When a MoSeTe/ZrSeS van der Waals heterostructure is calculated with r2SCAN+rVV10 (remark: unreliable, as it has next to no gap), the interlayer adhesion energy is 15.7 meV/Å^2, the interlayer distance is 3.60 Å and the potential step due to the interface dipole is -0.215 eV.
We ran r2SCAN+rVV10 on MoSSe on GeH and found that its interlayer adhesion energy is 10.0 meV/Å^2, its interlayer distance is 2.74 Å and its potential step due to the interface dipole is 0.00192 eV.
We ran r2SCAN+rVV10 on an In2Se3-tet/MoSe2 van der Waals heterostructure and found that its interlayer adhesion energy is 14.5 meV/Å^2, its interlayer distance is 3.51 Å and its potential step due to the interface dipole is -0.0153 eV.
When a WTe2/PtTeSe van der Waals heterostructure is calculated with r2SCAN+rVV10, the interlayer adhesion energy is 16.9 meV/Å^2, the interlayer distance is 3.58 Å and the potential step due to the interface dipole is -0.344 eV.